DFT results

compound  system  theory  Al-C distance (centre to ligand) [Å]  Al-N distance (centre to ligand) [Å]  intrinsic atomic orbital charge on the central Al [e]  Bader charge on the central Al [e]
gaseous AlMe2(hmds)  hmds: bis(trimethylsilyl)amido  PBE0-D3(BJ)  1.953  1.807  1.19  2.35